DFT results

α-cristobalite SiO2(101) with a surface NH2 density of 4.9 nm⁻², etch step (*O)3Si(OH) + H2O(g) + H2O(g) → (*O)2Si(OH)2 + *OH + H2O(g) (H2O breaking the Si-O back bond, with a second H2O as the proton's relay), lateral cell size: 1.63 nm² by transition-state theory on r²SCAN+rVV10 (remark: this method missed its lab check on barriers; a lower path may exist; the surface is metastable, as it has a lower form) => common logarithm of the rate coefficient in s⁻¹ for crossing the barrier from the adsorbed state at 25 °C -14.3, common logarithm of the rate coefficient in s⁻¹ for crossing the barrier from the adsorbed state at 250 °C -3.2, common logarithm of the rate coefficient in s⁻¹ for crossing the barrier from the adsorbed state at 600 °C 2.6
copper (Fm-3m), antimony impurity atom on the (100) facet, surface: vicinal (9 -1 1) (no reconstruction), step-edge direction: [011], terrace width: 11.4 Å, coverage: 1 Sb per 7.6 Å of step by RPBE on rescaled PBEsol geometries (remark: the same calculation in r2SCAN+rVV10 missed its lab check) => step binding energy (most stable step site vs. most stable terrace site, positive if the step is favored) 0.20 eV, change in step formation energy per unit length when Sb moves from a terrace site to a step site -26 meV/Å, dilute-limit Boltzmann estimate of log10(best step site occupancy/best terrace site occupancy) at 25 °C 3.5, dilute-limit Boltzmann estimate of log10(best step site occupancy/best terrace site occupancy) at 200 °C 2.2, dilute-limit Boltzmann estimate of log10(best step site occupancy/best terrace site occupancy) at 400 °C 1.5